compound; case; functional; remark; result
the reaction N(CH3)3* → CH3N(CH2)CH3* + H* on Al/Cu-terminated θ-CuAl2(101); -; harmonic transition-state theory on rev-vdW-DF2; this method missed its lab check on barriers; "log10 of the forward rate constant in s⁻¹ (200 °C) -2.4; log10 of the forward rate constant in s⁻¹ (300 °C) 0.2; log10 of the forward rate constant in s⁻¹ (400 °C) 2.1; log10 of the backward rate constant in s⁻¹ (300 °C, per site at unit coverages) 2.9; log10 of the reaction probability per collision from the gas (300 °C) -7.9"
dissociation of adsorbed H₂ into 2 adsorbed H on Ir(211) precovered with 2.2 MeCp per nm²; surface cell area 1.82 nm²; harmonic transition-state theory on rev-vdW-DF2; "this method missed its lab check on clean surfaces' barriers; it may split as it lands; the barrier may be too high, as the path starts above the reactants' lowest state; the saddle is mainly another motion than the bond's breaking"; "log10 of the forward rate constant in s⁻¹ (200 °C) 6.4; log10 of the forward rate constant in s⁻¹ (300 °C) 7.3; log10 of the forward rate constant in s⁻¹ (400 °C) 8.0"
the reaction NH3* + F* → NH2* + HF* on Ru(0001) precovered with 11.8 F per nm²; 1.02 nm² cell; harmonic transition-state theory on r2SCAN+rVV10//rev-vdW-DF2; the same calculation in rev-vdW-DF2 missed its lab check on clean surfaces' barriers; "log10 of the forward rate constant in s⁻¹ (200 °C, per site at unit coverages) -2.5; log10 of the forward rate constant in s⁻¹ (300 °C, per site at unit coverages) 0.2; log10 of the forward rate constant in s⁻¹ (400 °C, per site at unit coverages) 2.1"
SiH₃F(ads) → SiH₃(ads) + F(ads) on NiSi(010) (Ni/Si termination, b < a < c); -; harmonic transition-state theory on optB88-vdW//rev-vdW-DF2; the same calculation in rev-vdW-DF2 missed its lab check on barriers; "log10 of the forward rate constant in s⁻¹ (200 °C) 6.2; log10 of the forward rate constant in s⁻¹ (300 °C) 7.4; log10 of the forward rate constant in s⁻¹ (400 °C) 8.2; log10 of the reaction probability per collision from the gas (300 °C) -2.6"